Computed values

Compound; Theory; Length of the new silicon–chlorine bond in the second reaction product [Å]; Mayer bond order between the newly bonded Si and Cl atoms in the second product; q(Si) (Hirshfeld, second product) [e]
gas-phase formation of RuHCl3 and SiHCl3 from RuCl4 and SiH2Cl2 via ligand exchange; ωB97X-D3(BJ); 2.03; 1.22; 0.35